DFT results

An O atom (bonded to 3 In and 1 Zn; 2.84 Å from the defect) at an O vacancy holding one H (charge -1; as H on metal; the missing O was bonded to 4 In; nearest metals In at 1.7 Å, In at 1.8 Å, In at 2.2 Å, In at 2.4 Å and Zn at 3.2 Å) in amorphous In-Ga-Zn-O (In:Ga:Zn = 5:1:3) was studied in r2SCAN (remark: such values missed their lab check; a learned potential made the glass; it may ionize in a larger cell; metals trap two of the electrons, and in HSE06 such forms are almost never as stable as charge +1), where its quadrupole coupling C_Q of ¹⁷O equals 2.65 MHz and its field-gradient asymmetry η equals 0.33.
An O atom (bonded to 1 In and 2 Zn; to 1 In and 3 Zn without the defect; 1.73 Å from the defect) at interstitial H (charge +1; as a hydroxyl; nearest metals Zn at 2.2 Å, Zn at 2.4 Å, Zn at 2.6 Å, Zn at 2.7 Å and In at 2.8 Å) in amorphous indium zinc oxide with an atomic In:Zn ratio of 1:5 was studied in r2SCAN (remark: such values missed their lab check; a learned potential made the glass), where its quadrupole coupling C_Q of ¹⁷O equals 3.38 MHz and its field-gradient asymmetry η equals 0.81.
An O atom (neighbours Zn at 1.94 Å (which has 4 O), Zn at 1.97 Å (4 O), Zn at 1.98 Å (4 O), Zn at 2.05 Å (3 O); 2.85 Å from the defect) at an O vacancy (charge 0; the missing O was bonded to 4 Zn; nearest metals Zn at 1.3 Å, Zn at 1.7 Å, Zn at 1.8 Å, Zn at 2.9 Å and Zn at 3.5 Å) in amorphous Ga-Zn oxide (Ga:Zn = 1:5) was studied in LAK on r2SCAN geometries (remark: such values missed their lab check; a learned potential made the glass), where its quadrupole coupling C_Q of ¹⁷O equals 1.99 MHz and its field-gradient asymmetry η equals 0.46.
Within r2SCAN, an O atom (bonded to 2 In and 2 Zn; 3.86 Å from the defect) at an O vacancy (charge 0; the missing O was bonded to 2 In and 2 Zn; nearest metals Zn at 1.7 Å, In at 2.1 Å, In at 2.1 Å, Zn at 2.7 Å and Zn at 3.3 Å) in amorphous indium zinc oxide with an atomic In:Zn ratio of 1:2 (remark: such values missed their lab check; a learned potential made the glass; it may ionize in a larger cell) is found to have a quadrupole coupling C_Q of ¹⁷O of 1.51 MHz and a field-gradient asymmetry η of 0.52.
Within r2SCAN, an O atom (bonded to 4 Zn; 2.66 Å from the defect) at interstitial H (charge -1; as H on metal; nearest metals In at 1.8 Å, In at 2.1 Å, Zn at 2.2 Å, Zn at 2.4 Å and Zn at 3.2 Å) in amorphous In-Ga-Zn oxide (In:Ga:Zn = 1:1:4) (remark: such values missed their lab check; a learned potential made the glass; usually not the lowest form at this charge) is found to have a quadrupole coupling C_Q of ¹⁷O of 1.53 MHz and a field-gradient asymmetry η of 0.26.
An O atom (bonded to 3 Ga at 1.84 to 2.02 Å) in amorphous gallium zinc oxide with an atomic Ga:Zn ratio of 5:1 (melt-quench model no. 5, without defects) was studied in r2SCAN with semicore states (remark: such values missed their lab check; a learned potential made the glass), where its quadrupole coupling C_Q of ¹⁷O equals 4.40 MHz.
An O atom (bonded to 3 In and 1 Zn at 1.97 to 2.30 Å) in amorphous indium zinc oxide with an atomic In:Zn ratio of 5:1 (melt-quench model no. 5, without defects) was studied in LAK on r2SCAN geometries (remark: such values missed their lab check; a learned potential made the glass), where its quadrupole coupling C_Q of ¹⁷O equals -1.86 MHz.
Within HSE06 on r2SCAN geometries, an O atom (bonded to 1 Ga and 3 Zn; 2.74 Å from the defect) at interstitial H (charge -1; as H on metal; nearest metals Zn at 1.6 Å, Zn at 2.0 Å, Zn at 2.4 Å, Ga at 2.5 Å and Ga at 2.9 Å) in amorphous gallium zinc oxide with an atomic Ga:Zn ratio of 1:2 (remark: such values missed their lab check; a learned potential made the glass; usually not the lowest form at this charge; includes a lasting rearrangement of the glass) is found to have a quadrupole coupling C_Q of ¹⁷O of -2.59 MHz.
Within HSE06 on r2SCAN geometries, an O atom (bonded to 1 In and 2 Ga; 2.90 Å from the defect) at interstitial H (charge +1; as a hydroxyl; nearest metals Zn at 2.4 Å, Ga at 2.6 Å, In at 2.7 Å, Ga at 2.9 Å and Ga at 3.3 Å) in amorphous In-Ga-Zn-O (In:Ga:Zn = 1:4:1) (remark: such values missed their lab check; a learned potential made the glass) is found to have a quadrupole coupling C_Q of ¹⁷O of 5.60 MHz.
An O atom (bonded to 1 In and 2 Zn; to 1 In and 3 Zn without the defect; 3.58 Å from the defect) at interstitial H (charge +1; as a hydroxyl; nearest metals In at 2.6 Å, In at 2.7 Å, In at 3.0 Å, In at 3.1 Å and In at 3.1 Å) in amorphous In-Zn oxide (In:Zn = 2:1) was studied in r2SCAN (remark: such values missed their lab check; a learned potential made the glass; includes a lasting rearrangement of the glass), where its quadrupole coupling C_Q of ¹⁷O equals 3.28 MHz and its field-gradient asymmetry η equals 0.57.
An O atom (bonded to 1 Ga and 3 Zn; 3.39 Å from the defect) at an O vacancy (charge +2; the missing O was bonded to 2 Ga and 2 Zn; nearest metals Ga at 2.1 Å, Zn at 2.2 Å, Zn at 2.5 Å, Ga at 2.6 Å and Ga at 3.4 Å) in amorphous In-Ga-Zn oxide (In:Ga:Zn = 1:2:1) was studied in LAK on r2SCAN geometries (remark: such values missed their lab check; a learned potential made the glass), where its quadrupole coupling C_Q of ¹⁷O equals -2.91 MHz.
Within HSE06 on r2SCAN geometries, an O atom (of a hydroxyl; neighbours Zn at 2.00 Å (which has 5 O), Zn at 2.03 Å (4 O), Zn at 2.04 Å (3 O); H at 0.996 Å; 1.0 Å from the defect) at interstitial H (charge -1; as a hydroxyl; nearest metals Zn at 2.2 Å, Ga at 2.5 Å, Zn at 2.5 Å, Zn at 2.7 Å and Ga at 3.0 Å) in amorphous gallium zinc oxide with an atomic Ga:Zn ratio of 1:1 (remark: such values missed their lab check; a learned potential made the glass; metals trap two of the electrons) is found to have a quadrupole coupling C_Q of ¹⁷O of -3.94 MHz and a field-gradient asymmetry η of 0.87.
Within HSE06 on r2SCAN geometries, an O atom (bonded to 1 In and 2 Ga; 3.11 Å from the defect) at an O vacancy (charge 0; the missing O was bonded to 1 In and 2 Ga; nearest metals In at 1.7 Å, Ga at 1.8 Å, Ga at 2.8 Å, Ga at 3.1 Å and In at 3.3 Å) in amorphous indium gallium oxide with an atomic In:Ga ratio of 1:2 (remark: such values missed their lab check; a learned potential made the glass; includes a lasting rearrangement of the glass) is found to have a quadrupole coupling C_Q of ¹⁷O of 5.17 MHz.
Within LAK on r2SCAN geometries, an O atom (bonded to 1 In and 2 Zn at 1.87 to 2.05 Å) in amorphous In-Ga-Zn-O (In:Ga:Zn = 2:1:3) (melt-quench model no. 7, without defects) (remark: such values missed their lab check; a learned potential made the glass) is found to have a quadrupole coupling C_Q of ¹⁷O of 5.21 MHz.
Within LAK on r2SCAN geometries, an O atom (bonded to 2 In and 1 Ga; 3.50 Å from the defect) at an O vacancy with one H 4.3 Å away (charge +1; as H on metal; the missing O was bonded to 2 In and 1 Ga; the metals nearest to the vacant site are Ga at 1.9 Å, In at 2.4 Å, In at 2.9 Å, Zn at 3.3 Å and Zn at 4.0 Å) in reduced-density amorphous InGaZnO4 (ρ = 4.75 g cm⁻³) (remark: such values missed their lab check; a learned potential made the glass) is found to have a quadrupole coupling C_Q of ¹⁷O of 4.47 MHz.
An O atom (bonded to 1 In, 1 Ga and 1 Zn; 3.94 Å from the defect) at an O vacancy (charge 0; the missing O was bonded to 1 In and 2 Ga; nearest metals Ga at 1.7 Å, Ga at 1.8 Å, In at 2.6 Å, In at 3.2 Å and Zn at 3.5 Å) in amorphous In-Ga-Zn-O (In:Ga:Zn = 2:3:1) was studied in r2SCAN (remark: such values missed their lab check; a learned potential made the glass), where its quadrupole coupling C_Q of ¹⁷O equals -3.95 MHz and its field-gradient asymmetry η equals 0.88.
An O atom (bonded to 2 Ga and 1 Zn; 3.91 Å from the defect) at an O vacancy (charge +2; the missing O was bonded to 2 Ga and 1 Zn; nearest metals Ga at 1.9 Å, Ga at 2.0 Å, Zn at 2.0 Å, Zn at 3.2 Å and Ga at 3.3 Å) in amorphous Ga-Zn oxide (Ga:Zn = 2:1) was studied in LAK on r2SCAN geometries (remark: such values missed their lab check; a learned potential made the glass; includes a lasting rearrangement of the glass), where its quadrupole coupling C_Q of ¹⁷O equals 5.38 MHz.
Within HSE06 on r2SCAN geometries, an O atom (bonded to 4 Zn; 2.82 Å from the defect) at interstitial H (charge -1; as H on metal; nearest metals Zn at 1.6 Å, Zn at 1.7 Å, Zn at 2.8 Å, Zn at 2.8 Å and Ga at 2.9 Å) in amorphous In-Ga-Zn-O (In:Ga:Zn = 1:3:6) (remark: such values missed their lab check; a learned potential made the glass; usually not the lowest form at this charge; includes a lasting rearrangement of the glass) is found to have a quadrupole coupling C_Q of ¹⁷O of 3.88 MHz.
Within LAK on r2SCAN geometries, an O atom (bonded to 4 Ga; 2.56 Å from the defect) at interstitial H (charge +1; as a hydroxyl; nearest metals Ga at 2.3 Å, Ga at 2.5 Å, Ga at 2.5 Å, Ga at 2.7 Å and Ga at 3.2 Å) in amorphous indium gallium oxide with an atomic In:Ga ratio of 1:5 (remark: such values missed their lab check; a learned potential made the glass) is found to have a quadrupole coupling C_Q of ¹⁷O of -2.97 MHz.
An O atom (bonded to 2 In and 2 Zn; 3.28 Å from the defect) at an O vacancy (charge 0; the missing O was bonded to 2 In and 2 Zn; nearest metals In at 1.6 Å, In at 1.9 Å, Zn at 2.3 Å, Zn at 2.7 Å and Zn at 2.9 Å) in amorphous In-Ga-Zn-O (In:Ga:Zn = 5:1:6) was studied in r2SCAN (remark: such values missed their lab check; a learned potential made the glass; the sign means little, as η is near 1), where its quadrupole coupling C_Q of ¹⁷O equals -2.25 MHz and its field-gradient asymmetry η equals 0.91.
Within HSE06 on r2SCAN geometries, an O atom (bonded to 3 In and 1 Ga; 3.56 Å from the defect) at an O vacancy (charge 0; the missing O was bonded to 1 In, 1 Ga and 1 Zn; nearest metals Zn at 2.1 Å, In at 2.3 Å, Ga at 2.5 Å, Ga at 2.6 Å and Zn at 3.2 Å) in amorphous In-Ga-Zn-O (In:Ga:Zn = 3:2:1) (remark: such values missed their lab check; a learned potential made the glass) is found to have a quadrupole coupling C_Q of ¹⁷O of -2.71 MHz.
Within HSE06 on r2SCAN geometries, an O atom (bonded to 4 In; to 3 In without the defect; 3.23 Å from the defect) at an O vacancy with one H 4.1 Å away (charge -1; as H on metal; the missing O was bonded to 1 In and 2 Ga; the metals nearest to the vacant site are In at 1.6 Å, In at 1.6 Å, In at 2.9 Å, In at 3.2 Å and Ga at 3.5 Å) in amorphous indium gallium oxide with an atomic In:Ga ratio of 2:1 (remark: such values missed their lab check; a learned potential made the glass; metals trap two of the electrons, and in HSE06 such forms are almost never as stable as charge +1) is found to have a quadrupole coupling C_Q of ¹⁷O of 3.46 MHz.
An O atom (bonded to 1 In, 1 Ga and 2 Zn; 2.87 Å from the defect) at an O vacancy holding one H (charge +1; as H on metal; the missing O was bonded to 2 Ga and 2 Zn; nearest metals Zn at 1.7 Å, Ga at 1.9 Å, Ga at 2.3 Å, Zn at 2.4 Å and Ga at 3.4 Å) in amorphous In-Ga-Zn-O (In:Ga:Zn = 1:3:2) was studied in r2SCAN (remark: such values missed their lab check; a learned potential made the glass), where its quadrupole coupling C_Q of ¹⁷O equals -2.53 MHz and its field-gradient asymmetry η equals 0.79.
An O atom (bonded to 3 In and 1 Ga; 3.10 Å from the defect) at an O vacancy (charge +2; the missing O was bonded to 2 In and 2 Zn; nearest metals Zn at 2.2 Å, In at 2.5 Å, Zn at 2.6 Å, In at 2.7 Å and Zn at 3.6 Å) in amorphous In-Ga-Zn-O (In:Ga:Zn = 3:1:1) was studied in HSE06 on r2SCAN geometries (remark: such values missed their lab check; a learned potential made the glass), where its quadrupole coupling C_Q of ¹⁷O equals 4.80 MHz.